Simulation summary

Calculations on iron oxyfluoride (space group Pnma, No. 62) with r2SCAN+U yield a calculated density of 4.18 g/cm3. In the lab, FeOF (rutile, P42/mnm) shows a density of 4.58 g/cm³ (X-ray density, X-ray cell). Calculations on La2Fe3CoGe4 (space group C222, No. 21) with anisotropic Eliashberg theory in PBEsol yield a Tc obtained by solving the anisotropic Eliashberg equations of 0.0 K. Calculations on the (21-31) surface of Hf2Mn3Al (space group R-3m, No. 166) with r2SCAN yield a work function Φ of 3.7 eV. With r2SCAN, we obtain for TiWSn2 (space group P21/m, No. 11) a calculated density of 9.55 g/cm3, a decomposition energy ΔEd (compound minus competing phases) of 376 meV per atom, a crystal binding energy relative to isolated atoms of 4.61 eV atom⁻¹ and a density of states at the Fermi energy of 0.44 per eV per atom. With r2SCAN, we obtain for SrZr2N2S2 (space group Amm2, No. 38) a net spin moment of 0.0 μ_B/atom. With r2SCAN, we obtain for lead nickelate (space group Fd-3m, No. 227) a mean atomic volume of 12 Å³/atom. Calculations on Na2CuNiF6 (space group P21/c, No. 14) with r2SCAN yield a largest local moment of 1.69 μ_B, a magnetisation μ0M of 0.00 T and an energy advantage of parallel spin alignment over the best alternative arrangement of -34 meV per magnetic atom. With G₀W₀@r2SCAN (with r2SCAN's spin-orbit coupling added), we obtain for Mg4GeSiO8 (space group F-43m, No. 216) a calculated smallest direct gap from G0W0 with spin-orbit coupling of 7.44 eV and a calculated G0W0+SOC direct–fundamental gap difference of 0.00 eV.